Calculated properties

Q: What does PBEsol give for Ca4PBiBrCl [P2/m, no. 10] (remark: doubtful: the cell and its end members may not have kept one structure)?
A: The mixing enthalpy with respect to P2/m Ca4PBiBr2 and P2/m Ca4PBiCl2 is 10.99 meV atom⁻¹.